Computed values

[PBEsol] alpha-cristobalite SiO2 (101) surface carrying 4.9 × 10¹⁴ single silanols/cm², band of the skeletal bend at C bonded to three C and N (mixed with the C-C stretch of CH3 bonded to C; rock of CH3 bonded to C; the highest in wavenumber of 3 such; 5 modes per cell) at the reacting site after the step O-H* + Mo(NtBu)2(NMe2)2 → O-Mo(NtBu)2(NMe2)* + HNMe2, cell area 1.6 nm² (remark: not checked against measurements; the product may have lower forms; rough, from few k-points): in-plane infrared intensity Ix + Iy per cell = 330 km/mol
[PBEsol] Si(001)-(2×1) surface terminated with hydrogen except at the reaction site, band of the bend of SiH bonded to Ge and two Si (2 modes per cell) at the reacting site after the step SiH4(g) → SiH3* + H* (at the two atoms of one dimer (bare Si and bare Ge)), cell area 2.4 nm² (remark: not checked against measurements; the product may have lower forms): IR intensity per cell with the field normal to the surface = 0.5 km/mol
[r2SCAN+rVV10] β-phase Si3N4 (0001) surface with areal densities of 6.0 NH2/nm² and 6.0 NH/nm², band of the skeletal bend at C bonded to Mo and O (mixed with the skeletal bend at Mo bonded to five C and N; the higher in wavenumber of 2 such; 2 modes per cell) at the reacting site after the step Mo(CO)6 → Mo(CO)5* + CO, cell area 1.5 nm² (remark: not checked against measurements; the product may have lower forms): IR intensity per cell with the field normal to the surface = 0.0 km/mol
[PBEsol] hydroxylated m-HfO2(-111) with 2.3 terminal and 2.3 bridging OH groups per nm², band of the bend of OH bonded to Hf (mixed with the torsion of OH bonded to Hf; the lower in wavenumber of 2 such; one mode per cell) at the reacting site after the step Mo(CO)6 → Mo(CO)5* + CO, cell area 1.3 nm² (remark: not checked against measurements; the product may have lower forms; less sure, as it couples to atoms that were held; rough, from few k-points): in-plane infrared intensity Ix + Iy per cell = 150 km/mol
[PBEsol] AlN(10-10) with NH2 and H coadsorbed one per site on all first-layer Al and N atoms respectively, band of the less bonded N-H stretch of hydrogen-bonded NH2 bonded to Al (one mode per cell) at the reacting site after the step N-H* + SiMe3(NMe2) → N-SiMe3* + HNMe2, cell area 0.9 nm² (remark: not checked against measurements; the product may have lower forms): IR intensity per cell with the field normal to the surface = 11 km/mol